NbN/HfO2 (1.8 nm)/SiO2 (1 nm) gate stack with 1 Sr in the cap plane, 3 N in the oxygen plane and 2 vacancies in the second plane by PBEsol interface line-up with HSE06 oxide band edges => effective work function (EWF) 4.71 eV
TiN on 2.1 nm HfO2 and 0.5 nm SiO2, oxygen plane with 2 N, contact plane with 4 Hf, second plane with 2 vacant by PBEsol interface line-up with HSE06 oxide band edges => effective work function (EWF) 4.02 eV
ZrN/HfO2 (1.8 nm)/SiO2 (0.7 nm) gate stack with 1 Al and 1 Y in the cap plane, 3 vacancies in the oxygen plane and 4 vacancies in the contact plane by PBEsol interface line-up with HSE06 oxide band edges => effective work function (EWF) 4.65 eV
TiC-gated stack of 1.8-nm-thick HfO2 on 0.7-nm-thick SiO2 whose oxygen plane lacks 3 of its atoms, whose contact plane lacks 4 and whose second plane hosts 3 N and 1 O by PBEsol interface line-up with HSE06 oxide band edges => effective work function (EWF) 4.01 eV